Calculated properties

LaCoAl5 [P4/mmm] was studied in r²SCAN, where its wavelength at the reflectance minimum equals 660 nm and its R at the reflectance dip equals 46 %.
La3Ta2As2N4 [I4/mmm] was studied in r²SCAN, where its 4s-projected electron count per As site in the occupied bands equals 1.5, its occupied As 4s band center relative to the Fermi level equals -10.60 eV, its 4p-projected electron count per As site in the occupied bands equals 3.6, its occupied As 4p band center relative to the Fermi level equals -2.47 eV, its 2p-projected electron count per N site in the occupied bands equals 4.1 and its occupied N 2p band center relative to the Fermi level equals -3.77 eV.